DFT results

* CaZrMn4Si4 (C2/m): PET-OMat-S (machine-learned potential) E_form -0.53 eV/atom
* LiScSTe (Pmm2), -2% isotropic strain within the (001) plane: r²SCAN0 (remark: doubtful: the step to a band edge, which was taken from another method's bands, may not hold here) calculated energy band gap 1.51 eV
* ordered CdSe0.5Te0.5 (R-3m): DFT (LDA) cell volume per atom 24.2 Å^3/atom
* ordered Sn0.25Si0.75 (Fmm2): GFN1-xTB (tight binding) lowest zone-centre optic mode frequency (negative when imaginary) 74.61 cm^-1
* Ge4Si3C (Cm), -2.4% biaxial strain in the (001) plane: DFT-PBEsol mean density of states in a window of roughly ±0.2 eV centred on EF 0.129 states/eV per atom, ΔE vs. the undeformed cell 12.02 meV/atom, average in-plane stress (σxx + σyy)/2 (tensile > 0) -4.280 GPa
* Dy6Mn23Ge (Fm-3m): DFT-PBE a-axis lattice constant 12.31 Å
* BiSb3Se2Te4, sheet, uniaxial Δa/a0 = +0.5%, with a the shortest lattice vector: DFT-PBEsol E_vac − E_CBM 4.47 eV
* GeSi13 (Cm), -1.5% isotropic strain within the (001) plane: GFN1-xTB (tight binding) calculated direct gap Eg,dir 0.651 eV